Calculated properties

formula & case & method & remark & result \\
\hline
gas-phase reaction Hf(CH3)2Cp2 + cyclo[NHSiH2NHSiH2] → Hf(cyclo[NSiH2NHSiH2])(CH3)Cp2 + CH4 & second reactant: a molecular model of a silazane ring of two Si; surface modeled: silicon nitride & PBE0-D3(BJ)//ωB97X-D3(BJ) & not checked against measurements; a structure keeps a stray imaginary mode & ΔH‡(298 K) relative to separated reactants on the singlet surface 35.3 kJ mol⁻¹ \\
gas-phase reaction IrCl3 + NH3 → IrCl2(NH2) + HCl & - & CCSD(T)//PBE0-D3(BJ) & not checked against measurements; the program warned about an electronic state; a large T1 diagnostic; the products need a change of spin; the barrier from the reactants' complex may be much higher & H$_{TS}$ − ΣH(separated reactants) at 298 K, one step -9.8 kJ mol⁻¹ \\
gas-phase reaction BiH2(NEt2) → BiH2(NHEt) + C2H4 & - & r2SCAN-D4//PBE0-D3(BJ) & not checked against measurements & single-step enthalpy barrier at 298 K 217.4 kJ mol⁻¹ \\
gas-phase reaction PBr3 + H2O → PBr2(OH) + HBr & - & ωB97M-V//PBE0-D3(BJ) & not checked against measurements; the barrier from the reactants' complex may be much higher & H$_{TS}$ − ΣH(separated reactants) at 298 K, one step 174.9 kJ mol⁻¹; Gibbs free energy of activation at 298 K and 1 bar (one step, relative to separated reactants) 217 kJ mol⁻¹; Gibbs free energy of activation at 500 K and 1 bar (one step, relative to separated reactants) 247 kJ mol⁻¹; Gibbs free energy of activation at 700 K and 1 bar (one step, relative to separated reactants) 276 kJ mol⁻¹ \\